We ran DFT-HSE06 on the yttrium selenide Y2Se3 [Fddd] and found that its calculated minimum direct band gap is 2.19 eV.
We ran DFT-HSE06 on the lead tin telluride PbSnTe2 [P4/m] and found that its calculated minimum direct band gap is 0.94 eV.
We ran DFT-HSE06 on Li4GeSiO6 [Pmn2_1] and found that its calculated minimum direct band gap is 6.44 eV and its bandgap calculated with spin–orbit coupling (SOC) is 6.24 eV.
When NaOH·H2O [P-1] is calculated with DFT-HSE06, the calculated minimum direct band gap is 6.26 eV.